compound & case & theory & remark & result \\
\hline
a free-standing (001) film of 6 cation layers cut from polar orthorhombic (Pca21) Hf0.5Zr0.5O2 & polar axis c, Hf and Zr in alternate planes, with 1 × (O replaced by NH) on each face per 26 Å² cell, faces named by its polarization as cut & r2SCAN on r2SCAN+rVV10 geometries & not checked against measurements; the film left that phase as it relaxed, and what it became depends on the search & surface excess energy per unit area, averaged over the top and bottom surfaces and referenced to the crystal and free NH$_3$ and H$_2$O at 0 K 2.179 J/m2; relative energy ΔE with the bulk m-phase (P21/c) and isolated NH$_3$ and H$_2$O at 0 K as reference states 654.8 meV per cation \\
a free-standing (011) film of 8 cation layers cut from polar orthorhombic (Pca21) ZrO2 & polar axis c, with 2 × (OH⁻ added on the positive face and H⁺ added on the negative face) per 38 Å² cell & PBEsol on r2SCAN+rVV10 geometries & not checked against measurements; includes the effect of the field from its faces' net charge & surface excess energy per unit area relative to the parent crystal and gaseous H$_2$O at 0 K, averaged over both sides 0.900 J/m2; total energy referenced to the bulk monoclinic (P21/c) crystal and isolated H$_2$O molecules at T = 0 K 317.9 meV per cation \\